DFT results

Calculations on the gas-phase dissociative electron attachment e⁻ + Nb(NtBu)Cl2 → Nb(NtBu)Cl + Cl⁻ with ωB97M-V//ωB97X-D3(BJ) (remark: not checked against measurements) yield a thermochemical onset at 0 K of 1.37 eV.